| crystal | space group | system | method | remark | result |
|---|---|---|---|---|---|
| SiH<sub>3</sub>CH<sub>3</sub>* dissociation to SiH<sub>2</sub>CH<sub>3</sub>* + H* on the (111) face of Si-terminated NiSi<sub>2</sub> carrying 5.2 CH<sub>2</sub>CHCH<sub>2</sub> per nm² | - | slab cell with a surface area of 1.15 nm² | harmonic transition-state theory on r2SCAN+rVV10//rev-vdW-DF2 | the same calculation in rev-vdW-DF2 missed its lab check on clean surfaces' barriers; the surface itself rearranges; the layer has a lower arrangement that the search missed; the search may have missed a lower arrangement of the layer | 200 °C forward rate constant, log10(k/s⁻¹) -1.1; 300 °C forward rate constant, log10(k/s⁻¹) 1.0; 400 °C forward rate constant, log10(k/s⁻¹) 2.4; 300 °C reverse rate constant per site at unit coverages, log10(k/s⁻¹) -2.7 |
| cubic yttrium(III) oxide | - | Ge–vacancy complex (GeY–VO), charge 0, spin 1/2, on the Y site with 6 O at a mean 2.28 Å, about C1 symmetry, nucleus: O with 1 Ge at 1.92 Å and 3 Y at 2.32 to 2.43 Å, 1.92 Å from the atom with the most spin | HSE06 hybrid DFT | this charge is never the stable one | principal component of A(¹⁷O) with the smallest absolute value -1.61 MHz; intermediate-magnitude principal value of the ¹⁷O hyperfine tensor -4.41 MHz; largest-magnitude principal value of the ¹⁷O hyperfine tensor -25.9 MHz; A<sub>iso</sub>^core(¹⁷O) 4.85 MHz |
| the transition state of the gas-phase protolysis WO2Cl2 + CH3SH → WO2(CH3S)Cl + HCl | - | singlet path | ωB97X-D3(BJ) | - | H-Cl distance (forming bond) 1.42 angstrom; Mayer bond order of the forming H-Cl bond 0.64 |
| Si in place of Hf at the 180° domain wall on (010) in polar orthorhombic (Pca21) HfO2 | - | with the tetragonal pattern kept and the polar layers in register, at +1% biaxial strain across the polar axis, charge 0, defect at (0, 0, 0) of the non-polar parent's cell, one defect per 53 Å² of wall | LDA on r2SCAN+rVV10 geometries | not checked against measurements; the wall slides freely from some places; the wall is held partway through a step, so it depends on the defects' spacing | binding energy between defect and domain wall, E<sub>b</sub> > 0 for attraction 0.818 eV |
| clean Ir(111) surface | - | surface Ir atom (bonded to 9 Ir, and to Mo of the adsorbate; 0.1 Å above the adsorbate-free surface's top heavy atom) beside the adsorbed product of the step MoO2Cl2 → MoOCl2* + O*, coverage 0.98 × 10¹⁴ cm⁻² | r2SCAN on r2SCAN+rVV10 geometries | the product may have lower forms | Bader atomic charge q(Ir) in the electronic ground state -0.26 e; Bader charge of Ir with the core hole (hole charge included) -0.40 e |
| amorphous In-Ga-Zn oxide (In:Ga:Zn = 4:2:3) | - | O atom (bonded to 1 In and 2 Ga; 3.73 Å from the defect) at an O vacancy with one H 2.2 Å away (charge -1; as H on metal; the missing O was bonded to 2 In and 2 Ga; the metals nearest to the vacant site are In at 1.5 Å, Zn at 1.7 Å, In at 2.3 Å, Ga at 2.8 Å and Ga at 3.7 Å) | r2SCAN meta-GGA | not checked against measurements; a learned potential made the glass; metals trap two of the electrons, and in HSE06 such forms are almost never as stable as charge +1; without the cell's charged background, about 0.2 eV higher per unit of positive charge; with the core hole its sign may differ | O 1s binding energy shift in the initial-state approximation, relative to the O mean in the pristine film -0.54 eV; initial-state O 1s core-level shift (CLS) from the same atom's binding energy in the pristine structure -0.14 eV |
| GaAl7N8 | Cm | Ce on Al's site, an ordered alloy, on the 4b site with 4 N neighbours at a mean 1.89 Å | DD-RSH-CAM | not checked against measurements | highest stable charge state 1 e; lowest stable net charge 0.00 e |
| cluster of 6 zinc atoms on a silanized, (101)-oriented α-cristobalite SiO<sub>2</sub> substrate with 2.4 trimethylsilyloxy and 2.4 OH groups per square nanometre | - | unreacted with the surface | HSE06+D3(BJ)//r2SCAN+rVV10 | the same calculation in r2SCAN+rVV10 missed its lab check; may include a change of the surface itself; an atom lies within the surface; the flat form isn't level | energy of the heaped or upright form relative to the flat-lying form -0.56 eV |
| reaction [Fe(C<sub>2</sub>H<sub>6</sub>O<sub>7</sub>P<sub>2</sub>)(H<sub>2</sub>O)<sub>4</sub>](aq) ⇌ [Fe(C<sub>2</sub>H<sub>5</sub>O<sub>7</sub>P<sub>2</sub>)(H<sub>2</sub>O)<sub>4</sub>]⁻(aq) + H⁺(aq) | - | ligand, in any protonation state: 1-hydroxyethane-1,1-diphosphonate | LC-ωPBE-D3(BJ)/SMD//B3LYP-D4 with no outer waters and a literature proton hydration energy | the same calculation in ωB97M-V/SMD missed its lab check; the method's mean absolute error on like measurements is 4.1 log units | acid ionization constant (pK_a) at 25 °C 7.1 |
| Ti<sub>2</sub>CN | No. 141 | substitutional Sc impurity at the Ti site (ScTi), ordered phase of the alloy | r2SCAN meta-GGA | not checked against measurements | dissolution energy of Sc with elemental bulk Sc and Ti as reference states 0.26 eV |
| one H atom on free-standing monolayer h-BN with a Stone-Wales defect | - | the relaxed defect's two sides differ, and one is called the upper, at its deepest site | r2SCAN+rVV10 | bonds of the sheet break open; new bonds form within the sheet; the atom heals the defect | guest height above the sheet's central plane 1.43 angstrom; net Bader charge of hydrogen 0.20 e; magnetic moment on H within the projector augmented-wave sphere 0.08 μ_B; minimum interatomic distance d<sub>min</sub> between guest hydrogen and the sheet's nitrogen 1.13 angstrom; largest sheet-atom displacement 1.04 angstrom; total spin magnetic moment 1 μ_B |
| the reaction CH3OH* → CH2OH* + H* on Mo(110) precovered with 2.3 (EtCp) per nm² | - | 1.75 nm² cell | RPBE//rev-vdW-DF2 | it binds differently on the clean surface; the clean surface's cell may differ in width | ΔE<sub>TS</sub> relative to the clean surface (gas-phase reference for both) 0.63 eV |